Crystal  Case  Functional  Remark  Harmonic wavenumber [cm-1]
a-SiO2 with 4.1 surface OH sites per nm²  band of the symmetric Hf-O stretch of OH bonded to Hf (mixed with the motion of the slab's own bonds; one mode per cell) at the reacting site before the step O-H* + O-Hf(OH)3* → (O)2Hf(OH)2* + H2O (earlier: HfCl4 binds at O-H and loses Cl as HCl, then H2O replaces the grafted group's Cl with OH, releasing HCl (three times)), in-plane cell area of 1.5 nm²  PBEsol  such values missed their lab check in r2SCAN+rVV10; one small patch, and a learned potential made the glass; less sure, as it couples to atoms that were held  690